First-principles data

crystal; symmetry; functional; remark; computed energy band gap [eV]; experiment
tetragonal barium zirconate; #140; DFT-r2SCAN; -; 3.73; BaZrO3 (cubic perovskite, Pm-3m): band gap = 5.3 eV
triclinic ordered Mg1.5Zn0.5BiSbN4; #1; DFT-HSE06; -; 1.55; -
orthorhombic MnFe2; #69; DFT (LDA); -; 0.00; -
tetragonal Pr2Fe2O3Se2; #139; PBEsol+DMFT; 4f levels left out; 1.71; -